Simulation summary

* 4H-SiC, Be_Si-P_Si, 4H polytype, charge -1, on the Si site with 4 C at 1.88 to 1.89 Å and the Si site with 4 C at 1.89 to 1.90 Å, atom: P with 4 C at 1.76 to 1.84 Å, part of the defect: HSE06 ΔSCF on r2SCAN geometries (remark: such values missed their lab check, which had only other elements) ΔEB(P 2p) relative to P_Si (q = +1) -0.99 eV